{"compound": "Rb₂La₂USe₆", "space_group": "No. 12", "method": "r2SCAN+rVV10", "largest spin moment within a sphere [μB]": 2.00}
{"compound": "V₂MoPd", "space_group": "No. 123", "method": "DFT (r2SCAN)", "largest spin moment within a sphere [μB]": 0.87}
{"compound": "Sc₂FeAl₄Si₂", "space_group": "No. 139", "method": "DFT (r2SCAN)", "largest spin moment within a sphere [μB]": 1.11}
{"compound": "WCoSi", "space_group": "No. 62", "method": "DFT (r2SCAN)", "largest spin moment within a sphere [μB]": 0.36, "mean spin splitting in the top 1 eV of filled states [eV]": 0.034, "mean spin splitting in the bottom 1 eV of empty states [eV]": 0.040, "largest spin polarisation of a current [%]": 19, "best other order less best altermagnet [meV per magnetic atom]": -10}
{"compound": "Ra2YCu2CoO7", "space_group": "Pmmm", "method": "r2SCAN+U", "largest spin moment within a sphere [μB]": 1.69}
{"compound": "NiPt₅Sb", "space_group": "No. 123", "method": "DFT (r2SCAN)", "largest spin moment within a sphere [μB]": 1.21}
{"compound": "Ba₃Fe₂Sn₇", "space_group": "No. 65", "method": "DFT (r2SCAN)", "largest spin moment within a sphere [μB]": 2.89}
{"compound": "BaYIn", "space_group": "P4/nmm", "method": "DFT (r2SCAN)", "largest spin moment within a sphere [μB]": 0.28}
{"compound": "V₁₂Ga₃Sb", "space_group": "No. 47", "method": "DFT (r2SCAN)", "largest spin moment within a sphere [μB]": 1.01}
{"compound": "NbVSb₄", "space_group": "No. 8", "method": "DFT (r2SCAN)", "largest spin moment within a sphere [μB]": 0.57}
{"compound": "AgMgP2O7", "space_group": "C2", "method": "DFT (r2SCAN)", "largest spin moment within a sphere [μB]": 0.48}
{"compound": "Rb₄AgNp₃O₁₂", "space_group": "No. 229", "method": "r2SCAN+U", "largest spin moment within a sphere [μB]": 1.04}